According to r2SCAN meta-GGA, W replacing Hf (WHf) in orthorhombic HfO$_2$ (Pca2$_1$) (net magnetization 1 μB (q = -5), 0 μB (q = -6)) (remark: one charge is never the lowest (negative U); the same atoms are lower as another defect; an unsure charge correction; one charge would lose its carrier to a band; such energies were too low in their lab check) has a vertical photoionization energy for electron emission from charge state -6 of 1.04 eV and a vertical emission energy for recombination of a valence band hole with the defect in charge state -6 of 3.90 eV.

At the HISS level, an O monovacancy complexed with H at an interstitial site (V$_\text{O}$–H$_\text{i}$) in α-quartz SiO$_2$ (P3$_2$21) (net magnetization 0 μB (q = +1), 1 μB (q = 0)) (remark: one charge is never the lowest (negative U); such values missed their lab check) shows a vertical photoionization energy for electron emission from charge state 0 of 6.10 eV and a vertical emission energy for recombination of a valence band hole with the defect in charge state 0 of 2.88 eV.

At the DD-r2SCAN level, F at an interstitial site complexed with O at an interstitial site (F$_\text{i}$–O$_\text{i}$) in Si (net magnetization 0 μB (q = +1), 1 μB (q = 0)) (remark: one charge is never the lowest (negative U); such values missed their lab check) shows a vertical photoionization energy for electron emission from charge state 0 of 0.71 eV and a vertical emission energy for recombination of a valence band hole with the defect in charge state 0 of 0.44 eV.

At the DD-r2SCAN level, Fe replacing Ti (FeTi) in rutile (TiO$_2$) (net magnetization 4 μB (q = +2), 3 μB (q = +1)) (remark: one charge is never the lowest (negative U); the spin is unsure; depends on the cell's size; the host also self-traps holes; such values missed their lab check) shows a vertical valence-band-to-defect transition energy, initial charge +2 of 1.45 eV.

At the HSE06 hybrid DFT level, P replacing Si complexed with a Si monovacancy (PSi–VSi) in 4H-SiC (at the h site of Si and the k site of Si, spin moment 1 μB in charge state -2 and 0 μB in charge state -3) (remark: such energies were too low in their lab check) shows a vertical photoionization energy for electron emission from charge state -3 of 0.78 eV, a vertical emission energy for recombination of a valence band hole with the defect in charge state -3 of 2.36 eV and a vertical valence-band-to-defect transition energy, initial charge -2 of 3.13 eV.

According to r2SCAN meta-GGA, Re replacing Al (ReAl) in alpha-Al$_2$O$_3$ (R$\bar{3}$c) (net magnetization 1 μB (q = -1), 0 μB (q = -2)) (remark: such energies were too low in their lab check) has a vertical photoionization energy for electron emission from charge state -2 of 2.01 eV and a vertical emission energy for recombination of a valence band hole with the defect in charge state -2 of 5.14 eV.

According to HSE06 hybrid DFT, Re replacing Ga (ReGa) in beta-Ga$_2$O$_3$ (Ga site surrounded by 4 O atoms averaging 1.84 Å away, m$_{tot}$(q = +4) = 0 μB, m$_{tot}$(q = +3) = 1 μB, q = +3 not in its ground-state configuration) (remark: the host also self-traps holes; such energies were too low in their lab check) has a vertical valence-band-to-defect transition energy, initial charge +4 of 2.66 eV.

At the HSE06 hybrid DFT level, Pt replacing Zr (PtZr) in monoclinic ZrO$_2$ (P2$_1$/c) (net magnetization 0 μB (q = -2), 1 μB (q = -3)) (remark: one charge is never the lowest (negative U); such energies were too low in their lab check) shows a vertical photoionization energy for electron emission from charge state -3 of 1.86 eV.

According to DD-r2SCAN, Ag replacing Zn complexed with a Zn monovacancy (AgZn–VZn) in ZnO (net magnetization 1 μB (q = -2), 0 μB (q = -3)) (remark: the pair isn't bound at some charges; such values missed their lab check) has a vertical photoionization energy for electron emission from charge state -3 of 1.73 eV and a vertical emission energy for recombination of a valence band hole with the defect in charge state -3 of 1.62 eV.

According to r2SCAN meta-GGA, Si on Al's site next to a vacancy of N in wurtzite AlN (P63mc) (net spin 0 μB at charge -2 and 1 μB at charge -3) (remark: one charge is never the lowest (negative U); such energies were too low in their lab check) has a vertical photoionization energy for electron emission from charge state -3 of 1.39 eV and a vertical emission energy for recombination of a valence band hole with the defect in charge state -3 of 3.51 eV.